compound & symmetry & functional & result \\
\hline
InZnCu2 & P4/mmm & r2SCAN meta-GGA & Cu 3d contribution to N(EF) in states per eV per Cu atom 0.044; Zn 3d contribution to N(EF) in states per eV per Zn atom 0.005; In 5s contribution to N(EF) in states per eV per In atom 0.064; In 5p contribution to N(EF) in states per eV per In atom 0.23 \\
TiNiRhGa & F-43m & r2SCAN meta-GGA & n(Ga 4s) per atom summed over filled states 1.2; EF-referenced center of mass of the occupied Ga 4s partial DOS -7.80 eV; n(Ga 4p) per atom summed over filled states 2.6; EF-referenced center of mass of the occupied Ga 4p partial DOS -3.84 eV \\